Calculated properties

crystal, symmetry, system, theory, remark, result
rhombohedral AlLaO3, -, "V_{La}–N_{O} center, in its lowest form at each charge", DD-r2SCAN, "rough, as the host's stress is far from linear; the supercell may bias an open shell's anisotropy; not checked against measurements", "lowest diagonal component of the elastic dipole tensor in its principal axes, for charge state +1 and a Fermi level at the valence band edge (positive if it swells the crystal) -1.5 eV; second-largest principal value of the elastic dipole tensor P_ij at q = +1 with the Fermi level at the valence band edge (positive sign for expansion) 5.0 eV; maximum eigenvalue of the elastic dipole tensor P_ij for q = +1 and E_F = E_VBM (positive = expansive) 8.7 eV"
monoclinic ZrO2, -, "Fe_{i}, in the lowest form on its migration path", HSE06, the supercell may bias an open shell's anisotropy; not checked against measurements, "lowest principal elastic dipole moment at charge 0 (positive sign: defect expands the lattice) 2.0 eV; intermediate principal elastic dipole component, charge 0 (sign convention: positive = expansive) 7.7 eV; maximum eigenvalue of the elastic dipole tensor P_ij for q = 0 (positive = expansive) 15.5 eV"
β-Ga2O3, -, "Sn_{Ga}–Li_{Ga} center, in its lowest form at each charge", r2SCAN, not checked against measurements, "lowest diagonal component of the elastic dipole tensor in its principal axes, for charge state -1 and a Fermi level at the valence band edge (positive if it swells the crystal) 8.9 eV; second-largest principal value of the elastic dipole tensor P_ij at q = -1 with the Fermi level at the valence band edge (positive sign for expansion) 9.2 eV; maximum eigenvalue of the elastic dipole tensor P_ij for q = -1 and E_F = E_VBM (positive = expansive) 10.6 eV"
alpha-Al2O3, "R-3c, #167", "Ca_{Al}–Ca_{Al} center, in its lowest form at each charge", HSE06, the supercell may bias an open shell's anisotropy; not checked against measurements, "lowest diagonal component of the elastic dipole tensor in its principal axes, for charge state -1 and a Fermi level at the valence band edge (positive if it swells the crystal) 23.4 eV; second-largest principal value of the elastic dipole tensor P_ij at q = -1 with the Fermi level at the valence band edge (positive sign for expansion) 43.2 eV; maximum eigenvalue of the elastic dipole tensor P_ij for q = -1 and E_F = E_VBM (positive = expansive) 50.7 eV"
alpha-quartz SiO2, -, "Zr_{Si}–S_{O} center, in its lowest form at each charge", r2SCAN, the supercell may bias an open shell's anisotropy; not checked against measurements, "lowest diagonal component of the elastic dipole tensor in its principal axes, for charge state +1 and a Fermi level at the valence band edge (positive if it swells the crystal) -0.6 eV; second-largest principal value of the elastic dipole tensor P_ij at q = +1 with the Fermi level at the valence band edge (positive sign for expansion) 4.9 eV; maximum eigenvalue of the elastic dipole tensor P_ij for q = +1 and E_F = E_VBM (positive = expansive) 14.5 eV"
Si-I, -, "Cr_{i}–Zn_{Si} center, in its lowest form at each charge", HSE06, -, "lowest diagonal component of the elastic dipole tensor in its principal axes, for charge state +1 and a Fermi level at the valence band edge (positive if it swells the crystal) 3.2 eV; second-largest principal value of the elastic dipole tensor P_ij at q = +1 with the Fermi level at the valence band edge (positive sign for expansion) 3.2 eV; maximum eigenvalue of the elastic dipole tensor P_ij for q = +1 and E_F = E_VBM (positive = expansive) 11.6 eV"
HfZrO4, Pc, "Ta on Hf's site next to interstitial H, an ordered alloy, in its lowest form at each charge", DD-r2SCAN, not checked against measurements, "lowest diagonal component of the elastic dipole tensor in its principal axes, for charge state -2 and a Fermi level at the valence band edge (positive if it swells the crystal) -0.7 eV; second-largest principal value of the elastic dipole tensor P_ij at q = -2 with the Fermi level at the valence band edge (positive sign for expansion) 4.9 eV; maximum eigenvalue of the elastic dipole tensor P_ij for q = -2 and E_F = E_VBM (positive = expansive) 15.6 eV"
4H-SiC, -, "N_{C}–Cl_{C} center, in its lowest form at each charge", HSE06, not checked against measurements, "lowest principal elastic dipole moment at charge 0 (positive sign: defect expands the lattice) 9.2 eV; intermediate principal elastic dipole component, charge 0 (sign convention: positive = expansive) 15.9 eV; maximum eigenvalue of the elastic dipole tensor P_ij for q = 0 (positive = expansive) 32.9 eV"
wurtzite GaN, "P63mc, #186", "Sc_{Ga}–F_{N} center, in its lowest form at each charge", r2SCAN, not checked against measurements, "lowest principal elastic dipole moment at charge 0 (positive sign: defect expands the lattice) 8.2 eV; intermediate principal elastic dipole component, charge 0 (sign convention: positive = expansive) 10.7 eV; maximum eigenvalue of the elastic dipole tensor P_ij for q = 0 (positive = expansive) 16.1 eV"
wurtzite AlN, "P63mc, #186", "Li_{Al}–Ge_{Al} center, in its lowest form at each charge", r2SCAN, the spin is unsure; not checked against measurements, "lowest diagonal component of the elastic dipole tensor in its principal axes, for charge state +1 and a Fermi level at the valence band edge (positive if it swells the crystal) 1.0 eV; second-largest principal value of the elastic dipole tensor P_ij at q = +1 with the Fermi level at the valence band edge (positive sign for expansion) 5.4 eV; maximum eigenvalue of the elastic dipole tensor P_ij for q = +1 and E_F = E_VBM (positive = expansive) 10.0 eV"
zinc-blende GaAs, -, "Ni_{i}, in the lowest form on its migration path", r2SCAN, this method missed its lab check, "lowest principal elastic dipole moment at charge 0 (positive sign: defect expands the lattice) 2.3 eV; intermediate principal elastic dipole component, charge 0 (sign convention: positive = expansive) 2.3 eV; maximum eigenvalue of the elastic dipole tensor P_ij for q = 0 (positive = expansive) 5.3 eV"
BN, F-43m, "C on N's site next to C on N's site, in its lowest form at each charge", r2SCAN, not checked against measurements, "lowest principal elastic dipole moment at charge 0 (positive sign: defect expands the lattice) -7.0 eV; intermediate principal elastic dipole component, charge 0 (sign convention: positive = expansive) 13.8 eV; maximum eigenvalue of the elastic dipole tensor P_ij for q = 0 (positive = expansive) 19.7 eV"
monoclinic HfO2, P21/c, "Mg on Hf's site next to Ta on Hf's site, in its lowest form at each charge", HSE06, the pair may not be bound; the supercell may bias an open shell's anisotropy; not checked against measurements, "lowest diagonal component of the elastic dipole tensor in its principal axes, for charge state -3 and a Fermi level at the valence band edge (positive if it swells the crystal) -2.2 eV; second-largest principal value of the elastic dipole tensor P_ij at q = -3 with the Fermi level at the valence band edge (positive sign for expansion) 0.0 eV; maximum eigenvalue of the elastic dipole tensor P_ij for q = -3 and E_F = E_VBM (positive = expansive) 12.1 eV"
bixbyite In2O3, "Ia-3, #206", "Zr_{In}–Zn_{In} center, in its lowest form at each charge", HSEsol, not checked against measurements, "lowest principal elastic dipole moment at charge 0 (positive sign: defect expands the lattice) -6.1 eV; intermediate principal elastic dipole component, charge 0 (sign convention: positive = expansive) -4.9 eV; maximum eigenvalue of the elastic dipole tensor P_ij for q = 0 (positive = expansive) -4.7 eV"
cubic Y2O3, "Ia-3, #206", "Hf_{i}, in the lowest form on its migration path", r2SCAN, not checked against measurements, "lowest diagonal component of the elastic dipole tensor in its principal axes, for charge state +2 and a Fermi level at the valence band edge (positive if it swells the crystal) 10.5 eV; second-largest principal value of the elastic dipole tensor P_ij at q = +2 with the Fermi level at the valence band edge (positive sign for expansion) 10.5 eV; maximum eigenvalue of the elastic dipole tensor P_ij for q = +2 and E_F = E_VBM (positive = expansive) 17.1 eV"
rutile SnO2, -, "Fe_{Sn}, in its lowest form at each charge", HSE06, the supercell may bias an open shell's anisotropy; not checked against measurements, "lowest diagonal component of the elastic dipole tensor in its principal axes, for charge state -1 and a Fermi level at the valence band edge (positive if it swells the crystal) -4.7 eV; second-largest principal value of the elastic dipole tensor P_ij at q = -1 with the Fermi level at the valence band edge (positive sign for expansion) -3.4 eV; maximum eigenvalue of the elastic dipole tensor P_ij for q = -1 and E_F = E_VBM (positive = expansive) -1.0 eV"
A-La2O3, -, "Ge_{La}–Ge_{La} center, in its lowest form at each charge", r2SCAN, not checked against measurements, "lowest diagonal component of the elastic dipole tensor in its principal axes, for charge state -2 and a Fermi level at the valence band edge (positive if it swells the crystal) 1.1 eV; second-largest principal value of the elastic dipole tensor P_ij at q = -2 with the Fermi level at the valence band edge (positive sign for expansion) 8.4 eV; maximum eigenvalue of the elastic dipole tensor P_ij for q = -2 and E_F = E_VBM (positive = expansive) 13.5 eV"
zinc-blende ZnS, -, "V_{Zn}–Ag_{Zn} center, in its lowest form at each charge", HSEsol, not checked against measurements, "lowest diagonal component of the elastic dipole tensor in its principal axes, for charge state -2 and a Fermi level at the valence band edge (positive if it swells the crystal) -4.5 eV; second-largest principal value of the elastic dipole tensor P_ij at q = -2 with the Fermi level at the valence band edge (positive sign for expansion) -0.3 eV; maximum eigenvalue of the elastic dipole tensor P_ij for q = -2 and E_F = E_VBM (positive = expansive) 0.3 eV"
β-Si3N4, P63/m, "interstitial Fe, in its lowest form at each charge", HSE06, the supercell may bias an open shell's anisotropy; not checked against measurements, "lowest principal elastic dipole moment at charge 0 (positive sign: defect expands the lattice) -0.3 eV; intermediate principal elastic dipole component, charge 0 (sign convention: positive = expansive) -0.3 eV; maximum eigenvalue of the elastic dipole tensor P_ij for q = 0 (positive = expansive) 7.5 eV"
alpha-quartz GeO2, P3121, "Al on Ge's site next to Y on Ge's site, in its lowest form at each charge", DD-r2SCAN, the pair may not be bound; not checked against measurements, "lowest diagonal component of the elastic dipole tensor in its principal axes, for charge state -2 and a Fermi level at the valence band edge (positive if it swells the crystal) 1.6 eV; second-largest principal value of the elastic dipole tensor P_ij at q = -2 with the Fermi level at the valence band edge (positive sign for expansion) 4.0 eV; maximum eigenvalue of the elastic dipole tensor P_ij for q = -2 and E_F = E_VBM (positive = expansive) 7.2 eV"
3C-GaP, -, "V_{Ga}–Mg_{Ga} center, in its lowest form at each charge", DD-r2SCAN, the pair may not be bound; not checked against measurements, "lowest diagonal component of the elastic dipole tensor in its principal axes, for charge state -4 and a Fermi level at the valence band edge (positive if it swells the crystal) -2.3 eV; second-largest principal value of the elastic dipole tensor P_ij at q = -4 with the Fermi level at the valence band edge (positive sign for expansion) -1.3 eV; maximum eigenvalue of the elastic dipole tensor P_ij for q = -4 and E_F = E_VBM (positive = expansive) -0.6 eV"
zircon-type HfSiO4, -, "V_{O}–La_{Hf} center, in its lowest form at each charge", DD-r2SCAN, not checked against measurements, "lowest diagonal component of the elastic dipole tensor in its principal axes, for charge state -1 and a Fermi level at the valence band edge (positive if it swells the crystal) 14.1 eV; second-largest principal value of the elastic dipole tensor P_ij at q = -1 with the Fermi level at the valence band edge (positive sign for expansion) 21.9 eV; maximum eigenvalue of the elastic dipole tensor P_ij for q = -1 and E_F = E_VBM (positive = expansive) 22.5 eV"
rock-salt MgO, -, "Pd_{i}, in the lowest form on its migration path", PBEsol, not checked against measurements, "lowest principal elastic dipole moment at charge 0 (positive sign: defect expands the lattice) 21.2 eV; intermediate principal elastic dipole component, charge 0 (sign convention: positive = expansive) 32.7 eV; maximum eigenvalue of the elastic dipole tensor P_ij for q = 0 (positive = expansive) 42.5 eV"
sinoite (Si2N2O), -, "K_{i}, in the lowest form on its migration path", HSE06, not checked against measurements, "lowest diagonal component of the elastic dipole tensor in its principal axes, for charge state +1 and a Fermi level at the valence band edge (positive if it swells the crystal) 5.2 eV; second-largest principal value of the elastic dipole tensor P_ij at q = +1 with the Fermi level at the valence band edge (positive sign for expansion) 6.0 eV; maximum eigenvalue of the elastic dipole tensor P_ij for q = +1 and E_F = E_VBM (positive = expansive) 11.7 eV"